Computed values

When a free-standing (110) film of 6 cation layers cut from rutile (P42/mnm) TiO2 (2×1 cell, bare, doped with 1 Ca for Ti and 1 O vacancy per 38 Å² cell, dopants in the middle layers) is calculated with one-shot HSE06 on r2SCAN+rVV10 orbitals and geometries (remark: not checked against measurements; the k-mesh can miss a band edge), the ionisation energy (face with the higher vacuum level) is 8.46 eV and the ionisation energy (face with the lower vacuum level) is 8.08 eV. We ran HSE06+D3(BJ)//r2SCAN+rVV10 on Sn_1 on monolayer WS2 (remark: the same calculation in r2SCAN+rVV10 missed its lab check on metal adatoms) and found that its adsorption energy from the free atom (negative if bound) is -1.204 eV.